First-principles data

Q: What does r2SCAN give for an oxygen interstitial adjacent to a tantalum dopant on a zirconium site (O$_{\mathrm{i}}$–Ta$_{\mathrm{Zr}}$) in monoclinic ZrO$_2$ (P2$_1$/c) (charge -1) (remark: such values missed their lab check)?
A: The initial-state O 1s binding-energy shift from the perfect crystal (one atom 3.1 Å from the defect's centre) is -0.18 eV, the initial-state O 1s binding-energy shift from the perfect crystal (one atom 3.2 Å from the defect's centre, the 3rd highest in value of 3 sorts there) is -0.27 eV, the initial-state O 1s binding-energy shift from the perfect crystal (one atom 3.2 Å from the defect's centre, the 2nd highest in value of 3 sorts there) is -0.17 eV, the initial-state O 1s binding-energy shift from the perfect crystal (one atom 3.2 Å from the defect's centre, the highest in value of 3 sorts there) is -0.11 eV, the initial-state O 1s binding-energy shift from the perfect crystal (one atom 3.3 Å from the defect's centre) is -0.22 eV and the initial-state O 1s binding-energy shift from the perfect crystal (one atom 3.5 Å from the defect's centre, the lower in value of 2 sorts there) is -0.32 eV.

Task: estimate the r2SCAN result for a nitrogen interstitial adjacent to a niobium dopant on a hafnium site (N$_{\mathrm{i}}$–Nb$_{\mathrm{Hf}}$) in baddeleyite-type HfO$_2$ (charge 0, on the O site with 3 Hf at 2.04 to 2.14 Å) (remark: such values missed their lab check).
Answer: initial-state O 1s binding-energy shift from the perfect crystal (one atom 1.0 Å from the defect's centre) 1.66 eV, initial-state O 1s binding-energy shift from the perfect crystal (one atom 2.2 Å from the defect's centre, the lower in value of 2 sorts there) -0.07 eV, initial-state O 1s binding-energy shift from the perfect crystal (one atom 2.2 Å from the defect's centre, the higher in value of 2 sorts there) 0.44 eV, initial-state O 1s binding-energy shift from the perfect crystal (one atom 2.6 Å from the defect's centre) 0.19 eV, initial-state O 1s binding-energy shift from the perfect crystal (one atom 2.7 Å from the defect's centre) 0.18 eV and initial-state O 1s binding-energy shift from the perfect crystal (one atom 2.9 Å from the defect's centre) 0.21 eV